{"compound": "Zr4As3", "space_group": "I-43d, no. 220", "method": "DFT-r2SCAN", "Zr–As nearest-neighbor distance [Å]": 2.71}
{"compound": "K2FeO3", "space_group": "C2/c, no. 15", "method": "r2SCAN+U", "Fe–O nearest-neighbor distance [Å]": 1.79, "K–O nearest-neighbor distance [Å]": 2.66}
{"compound": "MgTi2V", "space_group": "P4/mmm, no. 123", "method": "DFT-r2SCAN", "Ti–V nearest-neighbor distance [Å]": 2.69, "Mg–Ti nearest-neighbor distance [Å]": 3.04}
{"compound": "CsMn2PuBr8", "space_group": "R-3", "method": "r2SCAN+U+rVV10", "Mn–Br nearest-neighbor distance [Å]": 2.43, "Pu–Br nearest-neighbor distance [Å]": 2.88, "Cs–Br nearest-neighbor distance [Å]": 3.91}
{"compound": "Na2Cu2TeO6", "space_group": "C2/m, no. 12", "method": "r2SCAN+U", "Te–O nearest-neighbor distance [Å]": 1.92, "Cu–O nearest-neighbor distance [Å]": 1.98, "Na–O nearest-neighbor distance [Å]": 2.30}
{"compound": "Na2CuHgF6", "space_group": "P2_1/c, no. 14", "method": "DFT-r2SCAN", "Cu–F nearest-neighbor distance [Å]": 1.89, "Hg–F nearest-neighbor distance [Å]": 2.12, "Na–F nearest-neighbor distance [Å]": 2.27}
{"compound": "Rh6CuZn", "space_group": "C2/m, no. 12", "method": "DFT-r2SCAN", "Rh–Cu nearest-neighbor distance [Å]": 2.65, "Rh–Rh nearest-neighbor distance [Å]": 2.65, "Rh–Zn nearest-neighbor distance [Å]": 2.67}
{"compound": "K5Pa3Te8", "space_group": "R-3m, no. 166", "method": "r2SCAN+rVV10", "Pa–Te nearest-neighbor distance [Å]": 3.12, "K–Te nearest-neighbor distance [Å]": 3.33}